Formula & Space group & Method & Result & measured \\
\hline
triclinic Li$_{3}$CoO$_{4}$ & #2 & r²SCAN+U & ρ$_{calc}$ 3.69 g/cm³; E$_{hull}$ (compound itself excluded from the hull) 68 meV/atom & - \\
monoclinic MoO$_{3}$·H$_{2}$O & #5 & r²SCAN+D4 & ρ$_{calc}$ 3.64 g/cm³; E$_{hull}$ (compound itself excluded from the hull) 13 meV/atom & H2MoO4 (phase not stated): density = 3.112 g/cm³ \\
trigonal Ca$_{3}$MgGe$_{5}$O$_{14}$ & #150 & r²SCAN & ρ$_{calc}$ 4.32 g/cm³; E$_{hull}$ (compound itself excluded from the hull) 23 meV/atom; E$_{coh}$ per atom 5.31 eV atom⁻¹ & - \\
Ca3Cu2FeN4 & P-4m2 & GGA-PBEsol & ρ$_{calc}$ 4.39 g/cm³; density of states at the Fermi level 0.42 per eV per atom & - \\
rhombohedral Pb$_{3}$I$_{4}$Br$_{2}$ & #166 & rev-vdW-DF2 & ρ$_{calc}$ 5.93 g/cm³; E$_{hull}$ (compound itself excluded from the hull) 10 meV/atom & - \\
YOs2 & Fd-3m & r²SCAN & ρ$_{calc}$ 14.51 g/cm³; E$_{coh}$ per atom 7.07 eV atom⁻¹; density of states at the Fermi level 1.046 per eV per atom & - \\
tetragonal Li$_{6}$Ba$_{2}$Cd & #123 & r²SCAN & ρ$_{calc}$ 2.61 g/cm³; E$_{hull}$ (compound itself excluded from the hull) 33 meV/atom; E$_{coh}$ per atom 1.68 eV atom⁻¹; density of states at the Fermi level 0.56 per eV per atom & - \\
orthorhombic PbIBr & #62 & r²SCAN+rVV10 & ρ$_{calc}$ 7.00 g/cm³; E$_{hull}$ (compound itself excluded from the hull) 6 meV/atom; E$_{coh}$ per atom 2.90 eV atom⁻¹ & - \\
tetragonal PbLa$_{2}$S$_{4}$ & #122 & r²SCAN+rVV10 & ρ$_{calc}$ 6.04 g/cm³; E$_{hull}$ (compound itself excluded from the hull) 4 meV/atom; E$_{coh}$ per atom 5.41 eV atom⁻¹ & - \\
monoclinic Ba$_{7}$HgTe$_{6}$ & #12 & GGA-PBE & ρ$_{calc}$ 5.18 g/cm³; E$_{hull}$ (compound itself excluded from the hull) 64 meV/atom; E$_{coh}$ per atom 3.56 eV atom⁻¹; density of states at the Fermi level 0.35 per eV per atom & - \\
CaCdSi2P4 & I-4 & r²SCAN & ρ$_{calc}$ 3.15 g/cm³; E$_{hull}$ (compound itself excluded from the hull) 76 meV/atom; E$_{coh}$ per atom 3.73 eV atom⁻¹ & - \\
hexagonal Th$_{2}$RhAu & #187 & r²SCAN & ρ$_{calc}$ 11.94 g/cm³; E$_{hull}$ (compound itself excluded from the hull) 139 meV/atom; E$_{coh}$ per atom 5.89 eV atom⁻¹; density of states at the Fermi level 0.63 per eV per atom & - \\
rhombohedral Ba$_{2}$BiVO$_{6}$ & #148 & r²SCAN+rVV10 & ρ$_{calc}$ 7.19 g/cm³; E$_{hull}$ (compound itself excluded from the hull) 157 meV/atom; E$_{coh}$ per atom 5.48 eV atom⁻¹ & - \\
orthorhombic PbZrS$_{3}$ & #62 & r²SCAN+rVV10 & ρ$_{calc}$ 5.50 g/cm³; E$_{hull}$ (compound itself excluded from the hull) -19 meV/atom; E$_{coh}$ per atom 5.03 eV atom⁻¹ & - \\
monoclinic LiCaFeAs$_{2}$ & #10 & r²SCAN & ρ$_{calc}$ 4.09 g/cm³; E$_{hull}$ (compound itself excluded from the hull) 12 meV/atom; E$_{coh}$ per atom 3.61 eV atom⁻¹ & - \\
cubic La$_{3}$Zn & #221 & r²SCANh & ρ$_{calc}$ 6.51 g/cm³ & - \\
orthorhombic Sc$_{2}$SnSe$_{4}$ & #62 & r²SCAN+rVV10 & ρ$_{calc}$ 5.14 g/cm³; E$_{hull}$ (compound itself excluded from the hull) 33 meV/atom; E$_{coh}$ per atom 4.76 eV atom⁻¹ & - \\
Tl4BaV2O8 & P42/mnm & r²SCAN & ρ$_{calc}$ 6.67 g/cm³; E$_{hull}$ (compound itself excluded from the hull) 39 meV/atom; E$_{coh}$ per atom 4.89 eV atom⁻¹ & - \\
Ag2BiSbS4 & Imma & r²SCAN+D4 & ρ$_{calc}$ 6.51 g/cm³; E$_{hull}$ (compound itself excluded from the hull) 35 meV/atom & - \\
trigonal Sc$_{2}$PBr$_{2}$ & #164 & r²SCAN+rVV10 & ρ$_{calc}$ 4.01 g/cm³; E$_{hull}$ (compound itself excluded from the hull) -70 meV/atom; E$_{coh}$ per atom 4.87 eV atom⁻¹; density of states at the Fermi level 0.29 per eV per atom & - \\
LaIrGe & P-6m2 & r²SCAN & ρ$_{calc}$ 9.88 g/cm³; E$_{hull}$ (compound itself excluded from the hull) 74 meV/atom; E$_{coh}$ per atom 5.85 eV atom⁻¹; density of states at the Fermi level 0.93 per eV per atom & - \\
trigonal MoTeSO$_{8}$ & #156 & r²SCAN+D4 & ρ$_{calc}$ 4.50 g/cm³; E$_{hull}$ (compound itself excluded from the hull) 65 meV/atom & - \\
cubic Cs$_{6}$HTe$_{2}$F & #225 & r²SCAN+rVV10 & ρ$_{calc}$ 4.56 g/cm³; E$_{hull}$ (compound itself excluded from the hull) 1 meV/atom; E$_{coh}$ per atom 2.72 eV atom⁻¹ & - \\
orthorhombic Sc$_{2}$Sn$_{7}$ & #71 & r²SCAN & ρ$_{calc}$ 6.75 g/cm³; E$_{hull}$ (compound itself excluded from the hull) 51 meV/atom; E$_{coh}$ per atom 3.70 eV atom⁻¹; density of states at the Fermi level 0.45 per eV per atom & - \\